initially unpassivated copper (111) surface with fluorine adsorbed to an areal density of 27.3 atoms/nm², reaction HF(g) → F(surface) + 1/2 H2(g), 0.66 nm² cell
functional: RPBE//r²SCAN+rVV10
remark: r2SCAN+rVV10 missed its lab check; a rebuilt layer, which a real surface needn't reach
mean reaction energy (from zero up to this coverage): 0.51 eV

bare Pd(111), etch step HF(g) → F (on 3 Pd) + H (on 3 Pd) (HF breaking its H-F bond), 1.05 nm² cell
functional: r²SCAN+rVV10
remark: r2SCAN+rVV10's magnetism here may be an artefact
F-H distance at the transition state (a bond that the reaction breaks): 1.52 Å
lower bound on the transition state's imaginary frequency: 672 cm-1

hexagonal wurtzite Al0.75Sc0.25N having Mg on 6.25% of its cation sites and compensating vacancies on 2.08% of its N sites, stress-free, one quasi-random Al33Sc12Mg3N47 cell
functional: r²SCAN+rVV10
mean Born effective charge of Al (perpendicular to c): 2.58 e
mean Born effective charge of Al (along c): 2.68 e
mean Born effective charge of Sc (perpendicular to c): 3.00 e
mean Born effective charge of Sc (along c): 3.36 e
mean Born effective charge of Mg (perpendicular to c): 1.85 e
mean Born effective charge of Mg (along c): 1.82 e

Si(001)-(2×1) with all other surface sites capped by H, reaction Ga(CH3)3(g) → Ga(CH3)2* + CH3* (dissociative adsorption) at neighbouring atoms of two dimers in one row (bare Ge and bare Ge), 2.36 nm² cell
functional: r²SCAN+rVV10
remark: this method missed its lab check on barriers; no saddle was found
activation barrier (from the start of the path): 0.00 eV